* ScBN2 (space group R3m): r²SCAN+rVV10 volume per atom 10.0 Å³ per atom